compound	symmetry	system	method	remark	result	experiment
ferrosoferric oxide	Fd3̄m, #227	-	PBEsol	not the ground state	unit-cell edge length a 8.063 Å	a = 8.394 Å (magnetite, inverse spinel, Fe:O ratio 0.750)
HfZrTi₂W₈	P3m1, #156	Nb_Ti (next to 1 Hf, 3 Ti and 12 W), doped with 25% niobium	PBE	-	unit-cell edge length a 5.379 Å; cell length c 8.635 Å; avg. dopant–NN distance (16 neighbors) 3.155 Å; relative change in volume per atom 0.139 %	-
In₃GaSe₃S	P3m1, #156	-	r2SCAN+D3(BJ)	-	unit-cell edge length a 3.914 Å; cell length c 16.62 Å	-
ScCu₂InO₄	P3̄m1, #164	-	PBEsol	-	unit-cell edge length a 3.245 Å; cell length c 11.42 Å	-
Hf₃Ge₂	P4/mbm, #127	Zr_Hf (4-fold site), doped with 8.33% zirconium	r2SCAN	-	unit-cell edge length a 7.115 Å; cell length c 3.698 Å; avg. dopant–NN distance (4 neighbors) 2.800 Å; relative change in volume per atom 0.383 %	-
PdNiSi₂	Pmm2, #25	-	r2SCAN	-	unit-cell edge length a 3.213 Å; lattice constant b 3.269 Å; cell length c 4.887 Å; mass density 7.158 g/cm3; ⟨d_NN⟩ 2.354 Å; minimum interatomic distance 2.295 Å	-
InGaSb₂	R3m, #160	Te_Sb (next to 4 In), doped with 25% tellurium	PBE	-	unit-cell edge length a 4.574 Å; cell length c 46.19 Å; avg. dopant–NN distance (4 neighbors) 2.975 Å; relative change in volume per atom 4.804 %	-
wurtzite aluminium phosphide	-	-	PBE	-	unit-cell edge length a 3.890 Å; cell length c 6.386 Å; mass density 2.299 g/cm3; ⟨d_NN⟩ 2.384 Å; minimum interatomic distance 2.384 Å	AlP (cubic, F-43m): density = 2.4 g/cm³ (300 K)
HfSnO₄	P4̄m2, #115	substitutional vanadium impurity at the tin site, sublattice concentration 1/4	r2SCAN	-	unit-cell edge length a 3.537 Å; cell length c 5.274 Å; avg. dopant–NN distance (4 neighbors) 1.877 Å; relative change in volume per atom -2.227 %	-
H₆AlO₄Cl	C2/c, #15	Se_Cl, sublattice concentration 1/4	PBEsol	-	unit-cell edge length a 8.753 Å; lattice constant b 12.99 Å; cell length c 5.161 Å; avg. dopant–NN distance (6 neighbors) 2.271 Å; relative change in volume per atom 1.206 %	-
L11 PtPd	R-3m	-	PBEsol	-	unit-cell edge length a 2.747 Å; cell length c 13.53 Å; mass density 17.00 g/cm3; ⟨d_NN⟩ 2.747 Å; minimum interatomic distance 2.747 Å	-
InGaAl₄N₆	P3m1, #156	C_N (site 4 of 6), sublattice concentration 1/18	PBEsol	-	unit-cell edge length a 3.190 Å; cell length c 15.66 Å; avg. dopant–NN distance (4 neighbors) 1.965 Å; relative change in volume per atom 0.921 %	-